Computed values

crystal  space group  system  experiment  method  remark  bulk modulus [GPa]
ZnTe  R-3m  -  ZnTe (F-43m): bulk modulus 50 GPa  r2SCAN+D3(BJ)  -  26
Sn2InPd12  I4/m, #87  -  -  PET-OMAD-S (machine-learned potential)  -  173
NiPt2W3  P4/mmm, #123  -  -  PET-OMat-S (machine-learned potential)  -  269
ZrMn6GaPb5  P-6m2  -  -  DFT-r2SCAN  not the ground state  59
Pd5MnSb  P4/mmm, #123  -  -  MACE-MPA-0 (machine-learned potential)  -  129
MoNi2  P63/mmc, #194  -  -  EAM (force field)  -  157
CaAg2Br4  C2/m, #12  -  -  DFT-PBEsol  -  22
FeRuSc4  I422, #97  at 4 GPa  -  DFT-r2SCAN  -  110
HgCdBeS3  Cm, #8  -  -  PET-MAD-S 1.6 (machine-learned potential)  -  68
Co4Mn2SiGe  P4/mmm, #123  -  -  DFT-HSE06  -  174
Pt3Fe8Mn  P2/m, #10  -  -  DFT-r2SCAN  not the ground state; doubtful: it relaxed to a cell whose proportions differ from the given one's by over 8%  176
TlGaF6  R-3  -  -  DFT-r2SCAN  -  34